First-principles data

PBEsol+D3 gives Na2CsAs (space group Fm-3m) an elastic constant C44 of 0.83 GPa and a Poisson's ratio (Hill average) of 0.404.
EAM (force field) predicts that Ni7Mo (space group P-6m2) has an elastic constant C44 of 42.07 GPa, a Poisson's ratio (Hill average) of 0.368, a longitudinal speed of sound in a polycrystal of 4.791 km/s, a transverse speed of sound in a polycrystal of 2.188 km/s and an elastic Debye temperature of 325.2 K.
PET-OMat-S (machine-learned potential) predicts that Cd3Hg3SSe5 (space group P3m1) has an elastic constant C44 of 13.26 GPa, a Poisson's ratio (Hill average) of 0.348, a longitudinal speed of sound in a polycrystal of 3.174 km/s, a transverse speed of sound in a polycrystal of 1.534 km/s and an elastic Debye temperature of 165.7 K.
PET-OMAD-S (machine-learned potential) predicts that wurtzite MgS (space group P63mc) (started as wurtzite) has an elastic constant C44 of 16.11 GPa, an energy relative to the P63mc structure of -6.07 meV/atom, a Poisson's ratio (Hill average) of 0.373, a longitudinal speed of sound in a polycrystal of 6.058 km/s, a transverse speed of sound in a polycrystal of 2.724 km/s and an elastic Debye temperature of 323.9 K.
SevenNet-0 (machine-learned potential) gives In6NiCoPd4 (space group I4/mmm) an elastic constant C44 of 25.54 GPa, a Poisson's ratio (Hill average) of 0.441, a longitudinal speed of sound in a polycrystal of 3.803 km/s, a transverse speed of sound in a polycrystal of 1.234 km/s and an elastic Debye temperature of 162.4 K.
PET-OMAD-S (machine-learned potential) gives GaBN2 (space group R3m) an elastic constant C44 of 139.2 GPa, a Poisson's ratio (Hill average) of 0.264, a Vickers hardness (empirical estimate) of 20.48 GPa, a longitudinal speed of sound in a polycrystal of 8.966 km/s, a transverse speed of sound in a polycrystal of 5.079 km/s and an elastic Debye temperature of 821.7 K.
r²SCAN gives L12 SnNi3 an elastic constant C44 of 108.9 GPa, a Poisson's ratio (Hill average) of 0.298, a longitudinal speed of sound in a polycrystal of 5.564 km/s, a transverse speed of sound in a polycrystal of 2.987 km/s and an elastic Debye temperature of 427.0 K.
r²SCAN gives Co2Mn (space group Fd-3m) an elastic constant C44 of 67.29 GPa, a largest spin moment on one atom of 3.783 μB, a Poisson's ratio (Hill average) of 0.395, a longitudinal speed of sound in a polycrystal of 5.247 km/s, a transverse speed of sound in a polycrystal of 2.189 km/s and an elastic Debye temperature of 320.1 K.